Computed values

Within r²SCAN, carbon interstitial at the coincident-site interface joining CoAl(110) to the Si-terminated 3C-SiC(111) face (most stable site, one solute atom per 0.90 nm², matched at 8:11 surface cells, rotated by 12.4°, SiC strained by 3.1% and -3.3%) (remark: an idealized interface, with no sites tried inside the SiC; the host has moments that may be an artifact; may not be fully relaxed; the interface was relaxed in a higher electronic state) is found to have a shortest C-Co distance from the solute of 1.80 Å, a shortest C-Si distance from the solute of 1.87 Å, a shortest C-Al distance from the solute of 2.06 Å, a Bader charge of solute C of -2.26 e, a Hirshfeld magnetic moment of the carbon solute of 0.04 μ_B and a Voronoi volume of the C solute of 8.6 Å3.
Within r²SCAN, an atom of carbon in place of silicon at the coincidence boundary between Si-terminated (111) CoSi₂ and N-terminated (0001) TaN of the WC structure type (most stable site, one solute atom per 0.86 nm², matched at 7:12 surface cells, rotated by 10.9°, TaN strained by -2.2% and -2.2%) (remark: an idealized interface, with no sites tried inside the TaN; a lower structure may exist; the clean interface may be only metastable) is found to have a shortest C-Co distance from the solute of 1.87 Å, a shortest C-Si distance from the solute of 2.09 Å, a Bader charge of solute C of -1.36 e and a Voronoi volume of the C solute of 9.1 Å3.